First-principles data

Calculations on the Mn_Ga–Sc_Ga pair in hexagonal GaN (charge +1, spin 3/2, about Cs symmetry, nucleus: Ga with 4 N at 1.93 to 1.98 Å, 3.25 Å from the atom with the most spin, mean of 2 alike) with PBEsol on HSE06 geometries (remark: the isotropic part lacks core polarization) yield a gallium-69 contact hyperfine constant of 14.3 MHz and an axial hyperfine coupling constant b of ⁶⁹Ga (with A∥ = a + 2b) of 0.81 MHz.